DFT results

Crystal, Space group, System, Theory, Remark, Result
BiCuO2, P63/mmc, -, DD-RSH-CAM, -, computed band gap 2.2 eV
ordered Sc0.2Ga0.8N, I-4m2, on the lattice of ScAl4N5, SCAN, -, computed band gap 2.5 eV
SrAg2P4, I4/mmm, -, r²SCAN, -, density 4.626 g/cm³; mean distance to the nearest neighbour 2.460 Å; lattice constant a 7.265 Å; lattice constant c 5.811 Å; mean distance from the Ag site to its 4 nearest neighbours 2.525 Å
Y3ScS4, Pm-3m, -, r²SCAN, -, density 4.482 g/cm³; mean distance to the nearest neighbour 2.731 Å; lattice constant a 5.462 Å; mean distance from Sc to its 6 nearest neighbours 2.731 Å; mean distance from Y to its 6 nearest neighbours 2.731 Å
TaNbPd2, P4mm, on the lattice of TaVPd2, r²SCAN, -, computed band gap 0.0 eV
CN, Pnnm, -0.5% uniaxial strain along [010], PBEsol, -, "energy relative to the unstrained cell 0.222 meV/atom; uniaxial stress, positive in tension -2.337 GPa"
V5Mg, Cmmm, -, HSE06, -, formation energy 0.2 eV per atom
ordered NbNiSi0.75Ge0.25, I4mm, -, PBEsol, -, volume 13 Å³ per atom
Hf2InN, R3m, -, revTPSS, -, density of states within about 0.2 eV of the Fermi level 0.353 states/eV per atom; mean Fermi velocity 4.968 10⁵ m/s; energy relative to the P63/mmc structure 14.81 meV/atom
MgCo6P4, P-6m2, -, r²SCAN, -, density of states within about 0.4 eV of the Fermi level 0.543 states/eV per atom
In3Ga2As2Bi3, R3m, -, r²SCAN, -, formation energy -0.2 eV per atom
Nb4CuGa, I422, -, MACE-MPA-0 (machine-learned potential), without LO-TO splitting, highest zone-center phonon 226 cm⁻¹
ordered Ti2Ge0.5Si0.5C, P-6m2, -, vdW-DF-C09, -, density of states within about 0.2 eV of the Fermi level 0.388 states/eV per atom
Sr2CuInO3Te, P4/nmm, -, PBEsol, -, lowest optical phonon at the zone centre (negative if imaginary) -84.58 cm⁻¹
CuAl2-type AgIn2, -, -3% biaxial strain in the (110) plane, HSE06, -, lowest optical phonon at the zone centre (negative if imaginary) 49.11 cm⁻¹
Zr4CuPd3Al4, P2/m, -, SevenNet-l3i5 (machine-learned potential), -, formation energy -0.7 eV per atom
LiSrSb, P4/nmm, -, HSE06, -, density 4.322 g/cm³; mean distance to the nearest neighbour 3.033 Å; lattice constant a 4.744 Å; lattice constant c 7.385 Å; mean distance from the Sb site to its 4 nearest neighbours 2.879 Å
HfZrGe2O8, I-4m2, -, r2SCAN+D3(BJ), -, mean electronic relative permittivity 4.081; long-wavelength refractive index (mean over directions) 2.020; birefringence (extraordinary less ordinary index) 0.098
RbLi2InBr5Cl, P1, at 1 GPa, PET-OMAD-S (machine-learned potential), -, volume 29 Å³ per atom
Hf2RuPd, Fm-3m, -, r²SCAN, -, lowest optical phonon at the zone centre (negative if imaginary) 112.9 cm⁻¹
rock-salt tin telluride, -, -2.25% uniaxial strain along [001], PET-MAD-S 1.6 (machine-learned potential), -, lowest optical phonon at the zone centre (negative if imaginary) 15.37 cm⁻¹
L21 ZrRu2Sn, -, +1% biaxial strain in the (001) plane, HSE06, doubtful, computed band gap 0.4 eV
Ge3Si2C, P3m1, -, PBEsol, -, formation energy 0.3 eV per atom
Sc2Si2S7, C2/m, -, r²SCAN, -, mean distance from the S site to its first shell of neighbours 2.115 Å